ordered AlP<sub>0.5</sub>As<sub>0.5</sub> in #160
functional: HSE06
energy of formation: -0.7 eV/atom

Mg<sub>2</sub>Cd<sub>3</sub>S<sub>4</sub>Se in #44
functional: PBEsol
energy of formation: -0.9 eV/atom

Ag<sub>2</sub>CdGeS<sub>3</sub>Se in #8
functional: PBEsol
energy of formation: -0.3 eV/atom

LiAl<sub>2</sub> in #225
functional: r2SCAN
energy of formation: 0.2 eV/atom

Pb3HgTe4 in P4/mmm
functional: vdW-DF-cx
energy of formation: -0.3 eV/atom

Cr<sub>6</sub>O in #162
functional: HSE06
remark: doubtful: the reference from which the result counts may be unsound
energy of formation: 0.9 eV/atom

YNi3Si2 in P6/mmm
functional: PBEsol
energy of formation: -0.8 eV/atom

Li2NbVS4 in P-6m2
functional: PBEsol
energy of formation: -1.3 eV/atom

Zr<sub>2</sub>TiPd<sub>2</sub>Si<sub>3</sub> in #36
functional: r2SCAN+rVV10
energy of formation: -0.9 eV/atom

Al<sub>2</sub>WO<sub>6</sub> in #162
functional: HSE06
energy of formation: -2.7 eV/atom

MgCdZnSe<sub>3</sub> in #186
functional: PBEsol
energy of formation: -0.8 eV/atom

ordered MnGa<sub>0.5</sub>Al<sub>0.5</sub> in #123
functional: r2SCAN
remark: doubtful
energy of formation: -0.2 eV/atom

Sc<sub>4</sub>CSeS<sub>2</sub> in #74, ordered Imma structure with 46% unlike-atom pairs
functional: PET-OMAD-S (machine-learned potential)
energy of formation: -1.6 eV/atom

stannous selenide (SnSe) in #186
functional: MACE-MPA-0 (machine-learned potential)
remark: doubtful
energy of formation: -0.3 eV/atom
measured: SnSe (Pnma): formation enthalpy = -21.7 kcal/mol (298 K, hot-zone calorimetry)

SnF<sub>2</sub>O<sub>3</sub>S<sub>2</sub> in #152
functional: SevenNet-0 (machine-learned potential)
remark: doubtful: it includes the strain energy of another functional's geometry
energy of formation: -1.2 eV/atom

Pb<sub>2</sub>Ge<sub>5</sub>SeTe<sub>6</sub> in #160
functional: BEEF-vdW
remark: doubtful: it includes the strain energy of another functional's geometry
energy of formation: -0.1 eV/atom

MgPbHg<sub>2</sub>Te<sub>4</sub> in #121
functional: PET-MAD-S 1.6+D3(BJ) (machine-learned potential)
energy of formation: -0.4 eV/atom

Sc<sub>6</sub>SnGeSe<sub>4</sub> in #12
functional: r2SCAN+rVV10
remark: doubtful: it includes the strain energy of another functional's geometry
energy of formation: -1.5 eV/atom

Ba<sub>3</sub>TaO<sub>6</sub> in #12
functional: PBEsol
energy of formation: -2.8 eV/atom

Nb<sub>2</sub>MoIr in #123
functional: LDA
energy of formation: -0.3 eV/atom

chloroaniline (C<sub>6</sub>H<sub>6</sub>ClN) in #11
functional: PET-OMat-S+D3(BJ) (machine-learned potential)
energy of formation: -0.1 eV/atom

ThPb in #141
functional: PBEsol+SOC
energy of formation: -0.3 eV/atom

CdGa4Sb4Se in Cm
functional: SCAN+rVV10
remark: doubtful: it includes the strain energy of another functional's geometry
energy of formation: -0.2 eV/atom

W3Te4 in P63/m
functional: r2SCAN
energy of formation: 0.3 eV/atom

CaLa<sub>2</sub>SnO<sub>6</sub> in #148
functional: HSE06
energy of formation: -3.0 eV/atom

ZnHg<sub>3</sub>STe<sub>3</sub> in #160
functional: SevenNet-0 (machine-learned potential)
energy of formation: -0.2 eV/atom

Mg<sub>5</sub>TaO<sub>6</sub> in #12
functional: r2SCAN
remark: doubtful: a missing or small moment may come from starting with too little spin, or none
energy of formation: -2.5 eV/atom

Nb<sub>4</sub>Co<sub>3</sub>Ni in #38
functional: r2SCAN
energy of formation: 0.0 eV/atom

HfZrTaS<sub>6</sub> in #146
functional: r2SCAN+D3(BJ)
energy of formation: -1.6 eV/atom

Ti<sub>2</sub>NbAl in #123
functional: r2SCAN
energy of formation: -0.2 eV/atom

dicobalt boride (Co<sub>2</sub>B) in #140, ferromagnetic configuration
functional: PBEsol
energy of formation: -0.3 eV/atom

TiNi<sub>3</sub> in #194
functional: r2SCAN
energy of formation: -0.5 eV/atom
measured: TiNi3 (DO24, P63/mmc): formation enthalpy = -140 kJ/mol